Simulation summary

Compound & Symmetry & Case & Theory & Remark & Result \\
\hline
MnVSe$_3$ (manganese vanadium selenide) & No. 11 & - & TM & - & magnetic moment per atom 0.00 μB per atom \\
chalcopyrite CdGeAs$_2$ & - & -1.5% biaxial strain in the (110) plane & PBEsol & - & perpendicular strain ε$_⊥$ along the (110) normal 1.189 % \\
Ta-Ti-Cr-Fe compound Ta$_4$TiCrFe$_2$ & No. 123 & - & MACE-MPA-0 (machine-learned potential) & - & atomic volume 15.3 Å^3/atom \\
C2H4N2NiO4 & P21/c & - & r2SCAN+rVV10 & not the ground state & magnetic moment per atom 0.15 μB per atom \\